aminated monoclinic HfO2(001), with 3.8 bridging NH2 and 3.8 bridging OH per nm², surface Hf atom (bonded to 5 O and N, and to O of the adsorbate; 1.3 Å below the adsorbate-free surface's top heavy atom) beside intact adsorbed acetic acid, coverage 0.95 per nm²
functional: r2SCAN ΔSCF on r2SCAN+rVV10 geometries
remark: its lab check passed, but had no case like this; the surface is metastable, as it has a lower form; at best metastable, as a reacted form is lower; a bond of the surface opens; less sure for a transition metal in a compound
ΔBE(Hf 4f7/2) vs. the substrate peak: -0.08 eV
initial-state contribution to the Hf 4f7/2 core-level shift relative to the substrate peak: -0.23 eV
Hf 4f7/2 final-state shift vs. the substrate line: 0.15 eV